DFT results

According to PET-OMat-S (machine-learned potential), PtCo2Ru2Al5 (C2/m) has a cell volume per atom of 14 Å3/atom.
At the HSE06 level, the (11-20) surface of CdHgSSe (P3m1) (6.4 Å film) shows a computed direct band gap of 2.346 eV.
At the PBEsol level, monoclinic Sn2Pb3S2Te3 (Cm) (remark: doubtful: the gap is so narrow that the bands may be crossed or inverted) shows a computed direct band gap of 0.130 eV.
According to r2SCAN, the (0 0 1) face of tetragonal Zr4ScN4 (I4/m) (9.1 Å slab) has an avg. NN distance r_NN of 2.190 Å, an extent of the slab's atomic coordinates along the surface normal of 6.918 Å and a minimum nearest-neighbour distance of 2.158 Å.